| formula | symmetry | system | method | remark | result |
|---|---|---|---|---|---|
| La4Ni2GaSi3BrF | #160 | - | r2SCAN+rVV10 | - | density ρ 5.78 g/cm³; energy above the lowest-energy combination of other phases 49 meV per atom; cohesive energy Ec 5.24 eV atom⁻¹; D(EF) 0.38 per eV per atom |
| Ca7Ge2S6 | #166 | start: HSE06 | GW (G₀W₀@HSE06) | - | calculated VBM–CBM gap 1.86 eV |
| LaReO4(CO3) | #45 | - | r2SCAN+rVV10 | - | ΔEf -2.30 eV atom⁻¹ |
| Rb4BaCaH8 | #53 | - | r2SCAN+U ΔSCF, scaled to measurement | in a strongly distorted host | predicted lowest Ce³⁺ 4f → 5d excitation energy 2.23 eV |
| (110) Na2Ca6Mn8H3Si15BO45 surface | #1 | - | r2SCAN+U | - | surface energy per unit area 0.83 J/m2 |
| Sc5Re2O12 | #12 | - | PBE0 | - | ΔEf -2.94 eV atom⁻¹ |
| olivine-type Ca2SnS4 | - | - | DFT (r2SCAN) | - | cell volume per atom 26.8 A^3/atom |
| Mg2HgZn2Se5 | #119 | - | r2SCAN+rVV10 | - | density ρ 5.13 g/cm³; energy above the lowest-energy combination of other phases 27 meV per atom; cohesive energy Ec 3.06 eV atom⁻¹ |